rutile GeO2 (P42/mnm) with W at 6.25% of the Ge positions and a dopant density of 2.2 × 10²¹ /cm³, periodic neutral dopants, r2SCAN lattice of the undoped material, dopant site symmetry mmm, SOC not included by r2SCAN meta-GGA (remark: not checked against measurements; another form is close in energy, and other methods may prefer it; dopant states pin the Fermi level, so the carrier count is an estimate) => centroid of the second-lowest minority-spin W d band in the conduction band, measured from the valence band maximum 4.59 eV, lower band edge of the second-lowest W d minority-spin level in the CB above the VB edge 4.41 eV, upper edge of the second-lowest minority-spin W d level in the conduction band relative to the VBM 4.94 eV, filling of the second-lowest minority-channel W d resonance in the conduction band 0.0 %, W projection of the second-lowest W d level in the minority-spin conduction band 65 %